Computed values

| crystal | space group | case | method | result |
|---|---|---|---|---|
| In4Au4BiSb3 | P-43m | - | AM05 | formation energy per atom -0.07 eV/atom |
| In4Al2AsSb5 | P3m1 | biaxially strained by +2% in the (0001) plane, cell otherwise fixed | DFT (PBEsol) | lowest q = 0 optical phonon frequency ν_opt (minus sign if imaginary) 24.51 cm^-1 |